{"formula": "H₂O₂ oxidation of the Si-H bond in SiH(NH₂)₂-H, a cluster model of hydrogen-rich nitride or polysilazane, in water", "case": "3 additional explicit water molecules, 1 M etchant, stepwise oxidation", "xc": "PBE0-D3(BJ)/SMD//B3LYP-D4", "remark": "this method missed its lab check", "Gibbs free energy change at 25 °C from the separated reactants to transition state 4 (in which 3 H transfers occur) [kJ/mol]": 22.7, "ΔG(separated reactants → adduct Int4) at 25 °C [kJ/mol]": -37.9, "Gibbs energy of the fifth transition state relative to the separated reactants (H-O forms, Si-H breaks and O-O breaks, 25 °C) [kJ/mol]": 5.2, "ΔGPC relative to isolated reactants (T = 25 °C) [kJ/mol]": -468.2}
{"formula": "bond-breaking step that turns adsorbed SiCl₃I into adsorbed SiCl₃ plus iodine adatom on Co/Si-terminated CoSi₂(110)", "xc": "RPBE//rev-vdW-DF2", "transition-state energy relative to the gas-phase reactant [eV]": 0.74}
{"formula": "Ge(100) (2×1) dimer surface, one OH and one H per dimer, OH on the same-side atom of successive dimers", "case": "reaction O-H* + TiCl4 → O-TiCl3* + HCl (first ligand exchange), 1.28 nm² surface cell", "xc": "rev-vdW-DF2//r²SCAN+rVV10", "remark": "not checked against measurements", "adsorption energy prior to reaction, negative for binding [eV]": -1.04, "energy of reaction between isolated reactants and isolated products [eV]": -0.45, "energy of reaction from isolated reactants to adsorbed products, before any product desorbs [eV]": -0.70, "E_des (product) [eV]": 0.26}
{"formula": "4-atom Mn cluster on bare β-Si₃N₄(0001)", "case": "non-reacted adsorption configuration", "xc": "rev-vdW-DF2", "remark": "the same calculation in r2SCAN+rVV10 missed its lab check; an atom lies within the surface; its magnetic state differs between methods; the surface is metastable, as it has a lower form; the flat form isn't level", "heaped or upright form energy, taken relative to the flat-lying form [eV]": 0.95}
{"formula": "wurtzite aluminium nitride", "sg": "P6₃mc, no. 186", "case": "Ir_{Al} center, charge +1, spin 1/2, about C1 symmetry, nucleus: Ir with 4 N at 1.97 to 2.06 Å, part of the defect and with the most spin", "xc": "r²SCAN on HSE06 geometries", "remark": "transition-metal guests' couplings missed their lab check; the orbital term is left out, and may be large; the isotropic part lacks core polarization; in a test radical the isotropic part was over 25% off the all-electron value", "anisotropic ¹⁹³Ir hyperfine constant b (A∥ = a + 2b) [MHz]": 22.4}
{"formula": "4H-SiC", "sg": "P63mc", "case": "F on C's site next to P on C's site, 4H polytype, charge +1, spin 1/2, on the quasi-cubic site of C and the quasi-cubic site of C, about C1 symmetry, nucleus: C with 4 Si at 1.86 to 1.90 Å, 1.86 Å from the atom with the most spin", "xc": "HSE06", "principal ¹³C hyperfine coupling constant of smallest magnitude [MHz]": 33.0, "middle principal component of the carbon-13 HFC tensor (ordered by magnitude) [MHz]": 34.5, "largest-magnitude principal value of the ¹³C hyperfine tensor [MHz]": 48.0, "core-polarization contribution to the ¹³C isotropic hyperfine coupling constant [MHz]": -3.51}
{"formula": "O-covered Pt(111) (0.25 ML, fcc sites, 2×2)", "case": "surface Pt atom (bonded to 9 Pt, and to C of the adsorbate; 1.0 Å below the adsorbate-free surface's top heavy atom; one of 2 alike) beside the adsorbed product of the step Pt(MeCp)Me3 → C9H15Pt* + H* (Pt(MeCp)Me3 dissociates at a C-H bond of the ring's methyl), coverage = 0.94/nm2", "xc": "r²SCAN on r²SCAN+rVV10 geometries", "remark": "the program warned about the relaxation's electronic state; the product may have lower forms", "Bader charge on Pt in the ground state [e]": 0.08, "Bader charge of Pt with the core hole (hole charge included) [e]": 0.11, "full span of initial-state Pt 4f7/2 XPS shifts within the set of like atoms (highest − lowest) [eV]": 0.11}
{"formula": "α-cristobalite SiO2(101) with 4.9 single silanols per nm²", "case": "reaction O-ZnCl* + H2O → O-Zn(OH)* + HCl (co-reactant's ligand exchange; following O-H* + ZnCl2 → O-ZnCl* + HCl; the grafted Zn is bonded to one O and one OH of the surface), 1.63 nm² cell", "xc": "r²SCAN+rVV10", "ZPE(TS) − ZPE(adsorbed reactants) [eV]": -0.21, "ZPE correction to the TS energy (relative to separated reactants) [eV]": -0.11, "zero-point vibrational energy (ZPVE) correction to the adsorption energy prior to reaction [eV]": 0.10, "zero-point contribution to the reaction energy, with reactants and products each at infinite separation [eV]": -0.06}
{"formula": "adsorbate-free Mo(110)", "case": "band of the umbrella of CH3 bonded to Al (one mode per cell) at the reacting site after the step AlMe3 → AlMe2* + Me*, cell area 1.1 nm²", "xc": "PBEsol", "remark": "not checked against measurements; the product may have lower forms", "surface-normal component of the infrared intensity per cell [km/mol]": 3.4}
{"formula": "O vacancy with added Cl near the amorphous La₂O₃/amorphous SiO₂ interface", "case": "within non-crystalline La₂O₃, 0.5 Å from interface no. 1", "xc": "HSE06", "remark": "one site in one model; not checked against measurements", "energy released on binding a free Cl atom, with the defect in charge state +1 both before and after [eV]": 3.92, "binding energy of Cl relative to a free Cl atom (positive if bound), Fermi level at midgap of amorphous La₂O₃ [eV]": 3.70}
{"formula": "Pca2₁ Hf₀.₅Zr₀.₅O₂ with 12.5% Ta on cation sites and 6.25% N on anion sites", "case": "0 GPa, one Hf₁₄Zr₁₄Ta₄O₆₀N₄ quasirandom supercell, spatially uniform +P to −P switching, cross-plane oxygen motion through Pbcm", "xc": "r2SCAN", "remark": "not checked against measurements", "polarization reversal barrier [meV per formula unit]": 144.0, "ΔE between final and initial polarization states, E_final − E_initial, with dopants kept on their original sites [meV per formula unit]": 6.4, "ferroelectric polarization Ps along c, half of the total reversal 2P_s [μC cm⁻²]": 68.6}
{"formula": "bare β-Mo2N(001)", "case": "ordered monolayer of the amine C4H11N (R-NH2 → RNH2*, R = butyl), 5.54 molecules per nm², 1 per cell", "xc": "rev-vdW-DF2", "remark": "not checked against measurements; r2SCAN+rVV10's magnetism here may be an artefact", "bare-substrate work function [eV]": 4.14}
{"formula": "the aqueous cleavage of the Zn-Te bond of Zn(OH)(H2O)2-TeH (a cluster model of ZnTe) by HCl", "case": "3 further explicit waters, etchant at 1 mol/L, its parts already together, a path on which the metal first binds the new group", "xc": "ωB97M-V/SMD//B3LYP-D4", "remark": "this method missed its lab check; includes the metal's uptake of water; the metal may hold too few waters", "electronic energy of the reactant complex relative to the isolated reactants [kJ/mol]": -134.4, "electronic energy of TS1 (Zn–Cl bond formation) relative to the isolated reactants [kJ/mol]": -124.8, "electronic energy of the uncleaved intermediate with a new non-water group attached to the metal, relative to the sum of the isolated reactant energies [kJ/mol]": -152.7, "electronic energy of TS2 (Zn-Te bond cleavage) relative to the separated reactants [kJ/mol]": -100.4, "product complex (PC) electronic energy relative to infinitely separated reactants [kJ/mol]": -109.8}
{"formula": "ordered Hf₀.₅Zr₀.₅O₂", "sg": "Pc, no. 7", "case": "Ga_{Hf}–W_{Hf}, chemically ordered alloy, most stable configuration at every charge state", "xc": "HSE06", "remark": "not checked against measurements", "change in defect formation energy at -1.5% volumetric strain under hydrostatic deformation, charge state +1, Fermi level at the VBM [meV]": -124, "change in defect formation energy at +1.5% volumetric strain under hydrostatic deformation, charge state +1, Fermi level at the VBM [meV]": 87, "formation enthalpy change of the defect in charge state +1 with -2% equibiaxial strain in the (001) plane, Fermi energy at the valence-band edge [meV]": -225, "strain-induced shift in formation energy for charge state q = +1 with EF at the valence band maximum, uniaxial stress along [100], ε = -1% [meV]": 39, "strain-induced shift in formation energy for charge state q = +1 with EF at the valence band maximum, uniaxial stress along [100], ε = +1% [meV]": -62}
{"formula": "Ta₂AlC", "sg": "P6₃/mmc, no. 194", "case": "Y_{Ta} center", "xc": "RPBE on r²SCAN geometries", "remark": "not checked against measurements", "solution energy of Y relative to bulk Y and bulk Ta [eV]": 0.79}
{"formula": "H-saturated Si(100)-2×1 (two H per dimer, one on each Si)", "case": "band of the C-H stretch of CH bonded to two C (4 modes per cell) at the reacting site after the step Si-H* + CoCp2 → Si-C5H5* + CoH(C5H5), cell area 1.2 nm²", "xc": "PBEsol", "remark": "the product may have lower forms", "average interatomic distance in the bonds that stretch [Å]": 1.093}
{"formula": "a 4-atom Zn cluster on monolayer 1T-HfS2", "case": "unreacted with the surface", "xc": "r²SCAN+rVV10", "remark": "this method missed its lab check", "heaped or upright form energy, taken relative to the flat-lying form [eV]": 0.49}
{"formula": "dissociative electron attachment to gas-phase Cr(CO)₄(NH₃) producing Cr(CO)₃(NH₃)⁻ and CO", "xc": "r²SCAN-D4//ωB97X-D3(BJ)", "remark": "not checked against measurements; the double hybrid and the other functionals disagree", "thermodynamic threshold (T = 0 K) [eV]": 0.86}
{"formula": "Mg substituting for Ti at the (113) twin boundary in C54 TiSi2", "case": "1.4 solute atoms per nm², with a the shortest axis and c the longest", "xc": "RPBE", "remark": "not checked against measurements", "segregation energy relative to the equivalent site in bulk TiSi₂ (negative if bound), most stable site [eV]": -1.24}
{"formula": "one Zr atom on free-standing monolayer 1H-WS2 with two neighbouring empty S columns", "xc": "r²SCAN+rVV10", "remark": "not checked against measurements; a trap on the path costs more to leave; leaving the opening costs more", "through-plane migration barrier across the sheet from the landing site [eV]": 3.36}
{"formula": "first intermediate in the aqueous cleavage of the Si-O bond of Si(NH2)3-OSiH3 (a cluster model of silicon oxynitride) by H3PO4 with H3O⁺", "case": "3 further explicit waters, etchant at 1 mol/L, its parts already together, associative path; at this point: adduct", "xc": "ωB97M-V/SMD//B3LYP-D4", "Wiberg index of the scissile Si–O bond to the leaving group": 0.71, "intrinsic atomic orbital partial charge on the central silicon atom [e]": 1.81, "IAO-derived partial atomic charge on the O being displaced [e]": -1.01}
{"formula": "(001) surface of hydroxylated monoclinic ZrO₂, 7.5 bridging OH groups per nm², following adsorption of 7.5 HF per nm²", "case": "removal of one surface atom as H2O(g), 1.07 nm² surface cell", "xc": "HSE06//r²SCAN+rVV10", "remark": "not checked against measurements; a rebuilt layer, which a real surface needn't reach; an upper bound", "energy cost of removal at the easiest site found, with any ligands abstracted from the surface [eV]": 0.66}
{"formula": "decomposition of TaF₅* to TaF₄* + F* over silicon-terminated TaSi₂(101̄2) with preadsorbed hydrogen (13.8 atoms/nm²)", "case": "surface cell area 1.53 nm²", "xc": "rev-vdW-DF2", "remark": "the layer rearranges into a higher form than its reference, and a lower one may exist", "Ta-F separation at the saddle point for the dissociating bond [Å]": 2.96, "magnitude of the imaginary vibrational wavenumber at the saddle point, slab kept rigid [cm⁻¹]": 28, "q_Bader(ads) at the TS [e]": -0.80, "E_ZPE(TS) − E_ZPE(IS) [eV]": -0.01}
{"formula": "subsurface interstitial P under the Sc-terminated ScSi(010) surface", "case": "axes c < a < b, 1.7 P atoms/nm², most stable site 2.15 to 4.3 Å deep", "xc": "rev-vdW-DF2", "maximum atomic displacement d_max in the host [Å]": 0.28, "host-lattice strain energy [eV]": 0.93}